DFT results

AgZn3 in P-6m2, (10-12) surface by r2SCAN meta-GGA => specific surface energy 1.0 J m⁻²
TiO2 in P-31m by HSE06 hybrid DFT => formation energy -3.1 eV atom⁻¹; vs experiment: TiO2 (rutile, P42/mnm): formation enthalpy = -945 kJ/mol (298 K)
MgTa3B8 in P6/mmm by r2SCAN meta-GGA => mean atomic volume 9 Å³ per atom
Hg3Mg2Er in P-3m1, no. 164 by DFT-LDA => G 22 GPa, modulus of elasticity 60 GPa